Computed values

r2SCAN+rVV10 run on bare β-Si3N4(0001), N atom (bonded to 2 C and Zr, and to Si of the surface; one of 3 alike) of intact adsorbed Zr(NEtMe)4, coverage 0.67 per nm² (remark: the surface is metastable, as it has a lower form; partly dissociated, with a bond stretched by over 18%) finished: N-C bond length (min) = 1.49 Å, maximum N–C bond length = 1.50 Å, d(N–Zr) = 2.52 Å, distance from adsorbate N to the bonded surface Si atom = 1.82 Å, height z (z = 0 at the top heavy atom of the adsorbate-free surface) = 1.4 Å
r2SCAN+rVV10 run on Cl-terminated Si0.5Ge0.5(100)-(2×1) (one Cl per dimer atom), N atom (in C6H16NSi; bonded to 2 C and Si) of reacted SiH3(NiPr2) (split into C6H16ClNSi (with Cl from the slab, with no bond to the surface) and H (on Ge)), adsorbed at an areal density of 0.82/nm² (remark: one random arrangement of the alloy; other products may be lower) finished: N-C bond length (min) = 1.47 Å, maximum N–C bond length = 1.48 Å, d(N–Si) = 1.70 Å, height z (z = 0 at the top heavy atom of the adsorbate-free surface) = 3.1 Å
r2SCAN+rVV10 run on dehydrated a-SiO2 (strained, exposed Si sites, 1.4 free OH nm⁻²), N atom (bonded to 2 C and Ta; one of 3 alike) of intact adsorbed Ta(NMe2)5, adsorbed at an areal density of 0.69/nm² (remark: one small patch, and a learned potential made the glass; the surface is metastable, as it has a lower form; at best metastable, as a reacted form is lower) finished: N-C bond length (min) = 1.45 Å, maximum N–C bond length = 1.46 Å, d(N–Ta) = 2.01 Å, height z (z = 0 at the top heavy atom of the adsorbate-free surface) = 2.5 Å
r2SCAN+rVV10 run on hydroxylated monoclinic HfO2(001), with 7.6 bridging OH per nm², N atom (in C7H11HfN; bonded to 2 C and Hf, and to Hf of the surface) of the adsorbed product of the step O-H* + O-Hf(C5H5)(NMe2)2* → (O)2Hf(C5H5)(NMe2)* + HNMe2 (earlier: HfCp(NMe2)3 binds at O-H and loses NMe2 as HNMe2), coverage 0.95 per nm² (remark: the product may have lower forms) finished: N-C bond length (min) = 1.46 Å, maximum N–C bond length = 1.48 Å, d(N–Hf) = 2.24 Å, distance from adsorbate N to the bonded surface Hf atom = 2.37 Å, height z (z = 0 at the top heavy atom of the adsorbate-free surface) = 1.2 Å
r2SCAN+rVV10 run on pristine p(2×2)-reconstructed Ge(100) with buckled dimers, N atom (in C6H18HfN3; bonded to 2 C and Hf, and to Ge of the surface) of the adsorbed product of the step Hf(NMe2)3* → Hf(NMe2)2* + NMe2* (earlier: Hf(NMe2)4 dissociates at its bond to NMe2), adsorbed at an areal density of 0.78/nm² (remark: the product may have lower forms) finished: N-C bond length (min) = 1.46 Å, maximum N–C bond length = 1.47 Å, d(N–Hf) = 2.09 Å, distance from adsorbate N to the bonded surface Ge atom = 2.24 Å, height z (z = 0 at the top heavy atom of the adsorbate-free surface) = 1.5 Å